Calculated properties

## face-centered tetragonal In
SevenNet-0 (machine-learned potential) results
remark: doubtful
C11: 30.42 GPa
C12: 30.88 GPa
C13: 29.33 GPa
C33: 31.88 GPa
C44: -0.28 GPa
observed: C11 45.35 GPa (bct, single crystal, 300 K), C12 39.5 GPa (single crystal, 293 K), C13 41 GPa (tetragonal, In type), C33 45.2 GPa (body-centered tetragonal, single crystal, 298 K, adiabatic), C44 6.55 GPa (single crystal, 293 K)

## Ga₃PSb₂ (Imm2, no. 44), under biaxial strain of -2.4% in the (010) plane
MACE-MPA-0 (machine-learned potential) results
energy difference ΔE with respect to the unstrained lattice: 11.08 meV atom⁻¹
mean biaxial stress (tension positive): -2.874 GPa

## Nb₂WCrN₄ (Amm2, no. 38), under biaxial strain of -2% in the (001) plane
PBE results
DOS within ~0.2 eV of E_F: 0.342 states/eV per atom
spin polarization around the Fermi energy: 53.59 %
highest spin magnetic moment among all atomic sites: 1.401 μ_B

## FeCo₂ (C2/m, no. 12), under biaxial strain of -1.5% in the (001) plane
SevenNet-0 (machine-learned potential) results
energy difference ΔE with respect to the unstrained lattice: 1.392 meV atom⁻¹
mean biaxial stress (tension positive): -1.426 GPa